Calculated properties

* InGaZnO4 with an amorphous structure, Ga atom (bonded to 4 O; 3.30 Å from the defect) at an O vacancy holding one H (charge -1; as H on metal; the missing O was bonded to 2 In, 1 Ga and 1 Zn; nearest metals In at 1.8 Å, Zn at 1.9 Å, Ga at 2.3 Å, In at 2.6 Å and Zn at 3.0 Å): r2SCAN (remark: not checked against measurements; a learned potential made the glass; it may ionize in a larger cell; metals trap two of the electrons, and in HSE06 such forms are almost never as stable as charge +1; without the cell's charged background, about 0.2 eV higher per unit of positive charge; with the core hole its sign may differ) initial-state Ga 1s binding-energy shift (relative to its element's mean in the defect-free film) 0.10 eV, initial-state Ga 1s binding-energy shift (relative to the same atom without the defect) 0.01 eV
* amorphous Ga-Zn oxide (Ga:Zn = 5:1), Ga atom (bonded to 4 O; 2.61 Å from the defect) at an O vacancy with one H 3.9 Å away (charge +1; as H on metal; the missing O was bonded to 3 Ga; the metals nearest to the vacant site are Ga at 1.8 Å, Ga at 2.1 Å, Ga at 2.4 Å, Ga at 2.9 Å and Ga at 3.2 Å): r2SCAN (remark: not checked against measurements; a learned potential made the glass; without the cell's charged background, about 0.2 eV higher per unit of positive charge; with the core hole its sign may differ) initial-state Ga 1s binding-energy shift (relative to its element's mean in the defect-free film) 0.17 eV, initial-state Ga 1s binding-energy shift (relative to the same atom without the defect) -0.04 eV
* amorphous ternary oxide containing indium and gallium in a mole ratio of 1 to 5, Ga atom (neighbours O at 1.85, 1.85, 1.87 and 1.87 Å; nearest metal Ga at 3.07 Å; 2.13 Å from the defect) at an O vacancy (charge +2; the missing O was bonded to 3 Ga; nearest metals Ga at 1.6 Å, Ga at 2.0 Å, Ga at 2.1 Å, In at 2.9 Å and Ga at 3.6 Å): r2SCAN (remark: not checked against measurements; a learned potential made the glass; without the cell's charged background, about 0.2 eV higher per unit of positive charge; with the core hole its sign may differ) initial-state Ga 1s binding-energy shift (relative to its element's mean in the defect-free film) 0.93 eV, initial-state Ga 1s binding-energy shift (relative to the same atom without the defect) 0.96 eV
* amorphous InGaZnO_x (In/Ga/Zn molar ratio 2/1/1), Ga atom (bonded to 4 O; 3.36 Å from the defect) at an O vacancy with one H 2.3 Å away (charge -1; as H on metal; the missing O was bonded to 1 In, 1 Ga and 1 Zn; the metals nearest to the vacant site are Ga at 1.6 Å, In at 1.8 Å, Zn at 2.6 Å, Zn at 2.9 Å and Ga at 3.4 Å): r2SCAN (remark: not checked against measurements; a learned potential made the glass; metals trap two of the electrons, and in HSE06 such forms are almost never as stable as charge +1; without the cell's charged background, about 0.2 eV higher per unit of positive charge; with the core hole its sign may differ) initial-state Ga 1s binding-energy shift (relative to its element's mean in the defect-free film) 0.12 eV, initial-state Ga 1s binding-energy shift (relative to the same atom without the defect) 0.04 eV
* amorphous ternary oxide containing indium and gallium in a mole ratio of 1 to 2, Ga atom (bonded to 4 O; 3.25 Å from the defect) at interstitial H (charge -1; as a hydroxyl; nearest metals Ga at 2.5 Å, In at 2.7 Å, Ga at 3.1 Å, In at 3.2 Å and Ga at 3.2 Å): r2SCAN (remark: not checked against measurements; a learned potential made the glass; the structure isn't a minimum in HSE06; metals trap two of the electrons, and in HSE06 such forms are almost never as stable as charge +1; includes a lasting rearrangement of the glass; without the cell's charged background, about 0.2 eV higher per unit of positive charge; with the core hole its sign may differ) initial-state Ga 1s binding-energy shift (relative to its element's mean in the defect-free film) -0.48 eV, initial-state Ga 1s binding-energy shift (relative to the same atom without the defect) 0.12 eV
* amorphous InGaZnO_x (In/Ga/Zn molar ratio 1/4/1), Ga atom (bonded to 5 O; 2.72 Å from the defect) at interstitial H (charge -1; as a hydroxyl; nearest metals Ga at 2.2 Å, Ga at 2.7 Å, Ga at 2.7 Å, Ga at 2.8 Å and In at 3.0 Å): r2SCAN (remark: not checked against measurements; a learned potential made the glass; metals trap two of the electrons, and in HSE06 such forms are almost never as stable as charge +1; includes a lasting rearrangement of the glass; without the cell's charged background, about 0.2 eV higher per unit of positive charge; with the core hole its sign may differ) initial-state Ga 1s binding-energy shift (relative to its element's mean in the defect-free film) -0.04 eV, initial-state Ga 1s binding-energy shift (relative to the same atom without the defect) 0.09 eV
* amorphous InGaZnO_x (In/Ga/Zn molar ratio 2/1/2), Ga atom (bonded to 4 O; 3.69 Å from the defect) at an O vacancy with one H 3.2 Å away (charge -1; as H on metal; the missing O was bonded to 1 In, 1 Ga and 2 Zn; the metals nearest to the vacant site are Ga at 1.5 Å, In at 1.9 Å, Zn at 2.2 Å, In at 3.0 Å and In at 3.6 Å): r2SCAN (remark: not checked against measurements; a learned potential made the glass; metals trap two of the electrons, and in HSE06 such forms are almost never as stable as charge +1; without the cell's charged background, about 0.2 eV higher per unit of positive charge; with the core hole its sign may differ) initial-state Ga 1s binding-energy shift (relative to its element's mean in the defect-free film) -0.24 eV, initial-state Ga 1s binding-energy shift (relative to the same atom without the defect) -0.07 eV
* amorphous In-Ga-Zn oxide (In:Ga:Zn = 2:3:1), Ga atom (with a share of the trapped electrons; neighbours O at 1.87, 1.88 and 1.97 Å; nearest metal In at 2.67 Å; 1.79 Å from the defect) at an O vacancy holding one H (charge -1; as H on metal; the missing O was bonded to 1 In and 2 Ga; nearest metals In at 1.8 Å, Ga at 1.8 Å, Ga at 2.4 Å, Zn at 2.8 Å and In at 2.9 Å): r2SCAN (remark: not checked against measurements; a learned potential made the glass; metals trap two of the electrons, and in HSE06 such forms are almost never as stable as charge +1; without the cell's charged background, about 0.2 eV higher per unit of positive charge; with the core hole its sign may differ) initial-state Ga 1s binding-energy shift (relative to its element's mean in the defect-free film) 0.35 eV, initial-state Ga 1s binding-energy shift (relative to the same atom without the defect) -0.03 eV
* amorphous ternary oxide containing indium and gallium in a mole ratio of 2 to 1, Ga atom (neighbours O at 1.82, 1.86 and 1.94 Å; H at 1.66 Å; nearest metal In at 3.16 Å; 1.66 Å from the defect) at an O vacancy holding one H (charge +1; as H on metal; the missing O was bonded to 2 In and 1 Ga; nearest metals Ga at 1.9 Å, In at 2.1 Å, In at 2.4 Å, Ga at 3.0 Å and In at 3.1 Å): r2SCAN (remark: not checked against measurements; a learned potential made the glass; without the cell's charged background, about 0.2 eV higher per unit of positive charge; with the core hole its sign may differ) initial-state Ga 1s binding-energy shift (relative to its element's mean in the defect-free film) 0.55 eV, initial-state Ga 1s binding-energy shift (relative to the same atom without the defect) 0.51 eV
* amorphous InGaZnO_x (In/Ga/Zn molar ratio 1/3/6), Ga atom (bonded to 4 O; 3.30 Å from the defect) at an O vacancy holding one H (charge -1; as H on metal; the missing O was bonded to 2 Ga and 1 Zn; nearest metals Ga at 1.7 Å, Zn at 1.9 Å, Ga at 2.5 Å, Zn at 3.2 Å and Ga at 3.3 Å): r2SCAN (remark: not checked against measurements; a learned potential made the glass; it may ionize in a larger cell; metals trap two of the electrons, and in HSE06 such forms are almost never as stable as charge +1; without the cell's charged background, about 0.2 eV higher per unit of positive charge; with the core hole its sign may differ) initial-state Ga 1s binding-energy shift (relative to its element's mean in the defect-free film) 0.49 eV, initial-state Ga 1s binding-energy shift (relative to the same atom without the defect) -0.06 eV
* Ga2O3 with an amorphous structure, Ga atom (bonded to 6 O; 2.61 Å from the defect) at interstitial H (charge -1; as a hydroxyl; nearest metals Ga at 2.5 Å, Ga at 2.6 Å, Ga at 2.9 Å, Ga at 3.2 Å and Ga at 3.2 Å): r2SCAN (remark: not checked against measurements; a learned potential made the glass; it may ionize in a larger cell; metals trap two of the electrons; without the cell's charged background, about 0.2 eV higher per unit of positive charge; with the core hole its sign may differ) initial-state Ga 1s binding-energy shift (relative to its element's mean in the defect-free film) -0.52 eV, initial-state Ga 1s binding-energy shift (relative to the same atom without the defect) -0.12 eV
* amorphous InGaZnO_x (In/Ga/Zn molar ratio 3/1/1), Ga atom (bonded to 4 O; 3.23 Å from the defect) at an O vacancy holding one H (charge -1; as H on metal; the missing O was bonded to 2 In and 2 Zn; nearest metals Zn at 1.7 Å, Zn at 1.9 Å, In at 2.4 Å, Zn at 2.5 Å and Ga at 3.2 Å): r2SCAN (remark: not checked against measurements; a learned potential made the glass; it may ionize in a larger cell; metals trap two of the electrons, and in HSE06 such forms are almost never as stable as charge +1; includes a lasting rearrangement of the glass; without the cell's charged background, about 0.2 eV higher per unit of positive charge; with the core hole its sign may differ) initial-state Ga 1s binding-energy shift (relative to its element's mean in the defect-free film) -0.06 eV, initial-state Ga 1s binding-energy shift (relative to the same atom without the defect) -0.20 eV
* amorphous ternary oxide containing indium and gallium in a mole ratio of 1 to 1, Ga atom (bonded to 5 O; to 4 O without the defect; 3.51 Å from the defect) at an O vacancy (charge 0; the missing O was bonded to 1 In and 2 Ga; nearest metals In at 1.3 Å, Ga at 1.6 Å, In at 3.5 Å, Ga at 3.5 Å and Ga at 3.5 Å): r2SCAN (remark: not checked against measurements; a learned potential made the glass; includes a lasting rearrangement of the glass; with the core hole its sign may differ) initial-state Ga 1s binding-energy shift (relative to its element's mean in the defect-free film) 0.48 eV, initial-state Ga 1s binding-energy shift (relative to the same atom without the defect) 0.06 eV
* amorphous In-Ga-Zn oxide (In:Ga:Zn = 1:2:1), Ga atom (bonded to 4 O; 2.46 Å from the defect) at interstitial H (charge +1; as a hydroxyl; nearest metals Ga at 2.5 Å, In at 2.7 Å, In at 3.0 Å, Zn at 3.0 Å and Ga at 3.1 Å): r2SCAN (remark: not checked against measurements; a learned potential made the glass; without the cell's charged background, about 0.2 eV higher per unit of positive charge; with the core hole its sign may differ) initial-state Ga 1s binding-energy shift (relative to its element's mean in the defect-free film) 0.25 eV, initial-state Ga 1s binding-energy shift (relative to the same atom without the defect) 0.51 eV
* amorphous ternary oxide containing gallium and zinc in a mole ratio of 1 to 2, Ga atom (bonded to 4 O; 2.65 Å from the defect) at an O vacancy (charge +2; the missing O was bonded to 2 Ga and 2 Zn; nearest metals Zn at 2.1 Å, Ga at 2.5 Å, Ga at 2.6 Å, Ga at 2.6 Å and Zn at 2.7 Å): r2SCAN (remark: not checked against measurements; a learned potential made the glass; without the cell's charged background, about 0.2 eV higher per unit of positive charge; with the core hole its sign may differ) initial-state Ga 1s binding-energy shift (relative to its element's mean in the defect-free film) -0.22 eV, initial-state Ga 1s binding-energy shift (relative to the same atom without the defect) 0.02 eV
* amorphous InGaZnO_x (In/Ga/Zn molar ratio 1/1/4), Ga atom (bonded to 4 O; 3.13 Å from the defect) at an O vacancy with one H 3.8 Å away (charge -1; as H on metal; the missing O was bonded to 1 In, 1 Ga and 2 Zn; the metals nearest to the vacant site are Zn at 1.6 Å, In at 1.6 Å, Zn at 2.1 Å, Zn at 2.4 Å and Ga at 2.9 Å): r2SCAN (remark: not checked against measurements; a learned potential made the glass; it may ionize in a larger cell; metals trap two of the electrons, and in HSE06 such forms are almost never as stable as charge +1; without the cell's charged background, about 0.2 eV higher per unit of positive charge; with the core hole its sign may differ) initial-state Ga 1s binding-energy shift (relative to its element's mean in the defect-free film) 0.44 eV, initial-state Ga 1s binding-energy shift (relative to the same atom without the defect) -0.03 eV
* amorphous ternary oxide containing gallium and zinc in a mole ratio of 2 to 1, Ga atom (bonded to 4 O; 3.31 Å from the defect) at interstitial H (charge -1; as H on metal; nearest metals Ga at 1.6 Å, Zn at 1.9 Å, Ga at 3.0 Å, Ga at 3.3 Å and Ga at 3.6 Å): r2SCAN (remark: not checked against measurements; a learned potential made the glass; usually not the lowest form at this charge; includes a lasting rearrangement of the glass; without the cell's charged background, about 0.2 eV higher per unit of positive charge; with the core hole its sign may differ) initial-state Ga 1s binding-energy shift (relative to its element's mean in the defect-free film) -0.17 eV, initial-state Ga 1s binding-energy shift (relative to the same atom without the defect) 0.22 eV
* amorphous ternary oxide containing gallium and zinc in a mole ratio of 1 to 1, Ga atom (bonded to 4 O; 3.95 Å from the defect) at interstitial H (charge -1; as H on metal; nearest metals Zn at 1.7 Å, Zn at 1.7 Å, Ga at 2.6 Å, Ga at 3.0 Å and Zn at 3.4 Å): r2SCAN (remark: not checked against measurements; a learned potential made the glass; the structure isn't a minimum in HSE06; usually not the lowest form at this charge; without the cell's charged background, about 0.2 eV higher per unit of positive charge; with the core hole its sign may differ) initial-state Ga 1s binding-energy shift (relative to its element's mean in the defect-free film) -0.34 eV, initial-state Ga 1s binding-energy shift (relative to the same atom without the defect) 0.06 eV
* amorphous InGaZnO_x (In/Ga/Zn molar ratio 1/1/2), Ga atom (bonded to 4 O and 1 H; to 4 O without the defect; 1.73 Å from the defect) at interstitial H (charge -1; as H on metal; nearest metals Zn at 1.6 Å, Ga at 1.7 Å, Ga at 3.5 Å, In at 3.5 Å and In at 3.6 Å): r2SCAN (remark: not checked against measurements; a learned potential made the glass; usually not the lowest form at this charge; without the cell's charged background, about 0.2 eV higher per unit of positive charge; with the core hole its sign may differ) initial-state Ga 1s binding-energy shift (relative to its element's mean in the defect-free film) 0.01 eV, initial-state Ga 1s binding-energy shift (relative to the same atom without the defect) -0.35 eV
* amorphous InGaZnO_x (In/Ga/Zn molar ratio 2/1/3), Ga atom (bonded to 4 O; 2.97 Å from the defect) at an O vacancy (charge +2; the missing O was bonded to 1 Ga and 3 Zn; nearest metals Zn at 2.3 Å, Zn at 2.4 Å, Zn at 2.6 Å, Ga at 3.0 Å and Zn at 3.4 Å): r2SCAN (remark: not checked against measurements; a learned potential made the glass; without the cell's charged background, about 0.2 eV higher per unit of positive charge; with the core hole its sign may differ) initial-state Ga 1s binding-energy shift (relative to its element's mean in the defect-free film) -0.10 eV, initial-state Ga 1s binding-energy shift (relative to the same atom without the defect) 0.10 eV
* amorphous In-Ga-Zn oxide (In:Ga:Zn = 3:2:1), Ga atom (bonded to 4 O; 2.57 Å from the defect) at interstitial H (charge -1; as H on metal; nearest metals Zn at 1.8 Å, In at 1.9 Å, Ga at 2.6 Å, Ga at 3.0 Å and In at 3.0 Å): r2SCAN (remark: not checked against measurements; a learned potential made the glass; usually not the lowest form at this charge; without the cell's charged background, about 0.2 eV higher per unit of positive charge; with the core hole its sign may differ) initial-state Ga 1s binding-energy shift (relative to its element's mean in the defect-free film) 0.08 eV, initial-state Ga 1s binding-energy shift (relative to the same atom without the defect) -0.17 eV
* amorphous Ga-Zn oxide (Ga:Zn = 1:5), Ga atom (bonded to 4 O; 2.79 Å from the defect) at an O vacancy holding two H (charge 0; as two H on metals; the missing O was bonded to 2 Ga and 1 Zn; nearest metals Ga at 1.8 Å, Zn at 2.0 Å, Ga at 2.8 Å, Zn at 3.2 Å and Zn at 3.3 Å): r2SCAN (remark: not checked against measurements; a learned potential made the glass; includes a lasting rearrangement of the glass; with the core hole its sign may differ) initial-state Ga 1s binding-energy shift (relative to its element's mean in the defect-free film) 0.25 eV, initial-state Ga 1s binding-energy shift (relative to the same atom without the defect) 0.23 eV
* amorphous InGaZnO_x (In/Ga/Zn molar ratio 4/1/1), Ga atom (bonded to 5 O; 3.86 Å from the defect) at interstitial H (charge -1; as H on metal; nearest metals Zn at 1.6 Å, In at 2.4 Å, Ga at 2.9 Å, In at 3.0 Å and In at 3.0 Å): r2SCAN (remark: not checked against measurements; a learned potential made the glass; usually not the lowest form at this charge; without the cell's charged background, about 0.2 eV higher per unit of positive charge; with the core hole its sign may differ) initial-state Ga 1s binding-energy shift (relative to its element's mean in the defect-free film) 0.15 eV, initial-state Ga 1s binding-energy shift (relative to the same atom without the defect) -0.05 eV